low-density non-crystalline InGaZnO₄ (mass density 5.24 g/cm³), O atom (bonded to 1 In, 1 Ga and 2 Zn; 2.88 Å from the defect) at an O vacancy (charge +2; the missing O was bonded to 1 In, 1 Ga and 1 Zn; nearest metals In at 2.5 Å, Zn at 2.7 Å, Ga at 2.8 Å, Zn at 3.0 Å and In at 3.1 Å) by LAK on r²SCAN geometries (remark: such values missed their lab check; a learned potential made the glass) → C_Q(¹⁷O) -3.67 MHz